Simulation summary

clean Cu(111) surface, surface Cu atom (bonded to H and 9 Cu; level with the adsorbate-free surface's top heavy atom; one of 2 alike) beside reacted AlH3(NEtMe2) (split into C4H13AlN (on Cu) and H (on Cu)), coverage 1.14 × 10¹⁴ cm⁻² by PBEsol ΔSCF on r²SCAN+rVV10 geometries (remark: its lab check passed, but had no case like this; other products may be lower) => Cu 2p3/2 binding energy (referenced to the Fermi level, calibrated to one measured line) 932.71 eV, Cu 2p3/2 binding energy shift relative to the substrate peak -0.10 eV